Q: What does transition-state theory on rev-vdW-DF2//r2SCAN+rVV10 give for the reaction O-H* + MoCl5 → O-MoCl4* + HCl at a full inhibitor layer of benzotriazole (bound by benzotriazole + OH* → C6H4N3* + H2O; 2.1 per nm²) on amorphous SiO2 with 4.1 OH per nm² (1.45 nm² cell, gas at 10 Pa) (remark: not checked against measurements; one patch of a glass that a learned potential made; the slab has a lower form; with estimated vibrations)?
A: The log10 of the net rate per site in s⁻¹, ignoring competing reactions (250 °C) is -1.5, the log10 of the net rate per site in s⁻¹, ignoring competing reactions (400 °C) is -1.4 and the log10 of the net rate per site in s⁻¹, ignoring competing reactions (550 °C) is -1.2.